AuLuTe2 (P3m1) | HSE06 | theoretical direct band gap 1.40 eV
AlBa3S4Cl (Pnma) | HSE06 | theoretical direct band gap 4.36 eV
OsUNaO6 (Cm) | r2SCAN | theoretical direct band gap 0.62 eV
Y2TlF7 (C2/m) | PBE | theoretical direct band gap 3.62 eV
Ge2W5As2Te10 (P-6m2) | HSE06 | theoretical direct band gap 1.24 eV
NaBaVO4 (sodium barium orthovanadate) (Cmcm) | HSE06 | theoretical direct band gap 5.44 eV
LaPO4 (P6422) | HSE06 | theoretical direct band gap 7.04 eV; vs measured: LaPO4 (P21/c): band gap = 8.7 eV
Pb3BaO3Cl2 (P1) | HSE06 | theoretical direct band gap 3.73 eV | D_calc 5.85 g/cc | decomposition energy ΔEd (compound minus competing phases) 73 meV/atom